MACE-MPA-0 (machine-learned potential) predicts that PtNiCu2 (R3m) has a volume of 12.9 Å³ per atom.
PBEsol predicts that Li2FeNiO4 (I-4m2) (+0.8% biaxial strain in the (110) plane) has a volume of 8.2 Å³ per atom.